Sn2SSeTe2 (space group Pm)
functional: LDA+SOC
DOS near E_F (about ±0.2 eV): 0.307 states/eV per atom

NbRuAl (space group P-6m2)
functional: rMS-RPBEl
DOS near E_F (about ±0.2 eV): 0.849 states/eV per atom
Fermi velocity averaged over the Fermi surface: 4.005 10⁵ m/s

HfRu2As2 (space group I4/mmm)
functional: LDA
DOS near E_F (about ±0.2 eV): 0.384 states/eV per atom

Au2Pd2In (space group C2/m)
functional: r2SCAN+SOC
DOS near E_F (about ±0.2 eV): 0.352 states/eV per atom

ordered RuAl0.5Ga0.5 (space group P4/mmm)
functional: HSE12
DOS near E_F (about ±0.2 eV): 0.617 states/eV per atom
Fermi velocity averaged over the Fermi surface: 5.600 10⁵ m/s
Hill shear modulus: 118.4 GPa
aggregate Young's modulus Y (VRH): 303.9 GPa
single-crystal elastic constant C11: 401.4 GPa
single-crystal elastic constant C12: 136.4 GPa

CuIn2SnBi (space group P3m1), lattice parameters set to AuIn2SnBi values
functional: PBEsol
DOS near E_F (about ±0.2 eV): 0.504 states/eV per atom

Y2MoAl3 (space group R-3m), lattice parameters set to Sc2MoAl3 values
functional: LDA
DOS near E_F (about ±0.2 eV): 0.702 states/eV per atom

WCo (space group Pmma), under biaxial strain of +1.5% in the (001) plane, other dimensions fixed
functional: HSE06
DOS near E_F (about ±0.2 eV): 0.646 states/eV per atom
Fermi velocity averaged over the Fermi surface: 4.951 10⁵ m/s
energy relative to the unstrained structure: 13.44 meV/atom
average in-plane stress (tensile positive): 10.70 GPa

NiCoGa2 (space group P4/mmm)
functional: OFR2
DOS near E_F (about ±0.2 eV): 0.466 states/eV per atom
Fermi velocity averaged over the Fermi surface: 4.374 10⁵ m/s

V2PtS2Se4 (space group P3m1)
functional: rVV10
DOS near E_F (about ±0.2 eV): 0.490 states/eV per atom
spin polarization near E_F: 78.67 %
Hill shear modulus: 20.73 GPa
aggregate Young's modulus Y (VRH): 53.95 GPa
single-crystal elastic constant C11: 108.2 GPa
single-crystal elastic constant C12: 47.06 GPa

PdAgNiSn2 (space group P3m1)
functional: WC
DOS near E_F (about ±0.2 eV): 0.349 states/eV per atom

MgGdPtGe2 (space group I-4m2)
functional: r2SCAN+SOC
DOS near E_F (about ±0.2 eV): 0.216 states/eV per atom
maximum local spin moment: 6.803 μ_B
maximum on-site orbital magnetic moment (absolute value): 0.005 μ_B

Rh3Ga (space group P63/mmc)
functional: LDA
DOS near E_F (about ±0.2 eV): 0.781 states/eV per atom

Cs2NaCdF6 (space group Fm-3m), biaxial ε_∥ = +1.2%, (001) plane
functional: MS1
DOS near E_F (about ±0.2 eV): 0.879 states/eV per atom
energy relative to the unstrained structure: 0.604 meV/atom
average in-plane stress (tensile positive): 0.680 GPa

Au3Ag2In (space group P-6m2)
functional: AM05
DOS near E_F (about ±0.2 eV): 0.276 states/eV per atom

TaFe3Ni2 (space group Fmm2)
functional: PBEsol+SOC
DOS near E_F (about ±0.2 eV): 0.873 states/eV per atom
maximum local spin moment: 2.564 μ_B
maximum on-site orbital magnetic moment (absolute value): 0.078 μ_B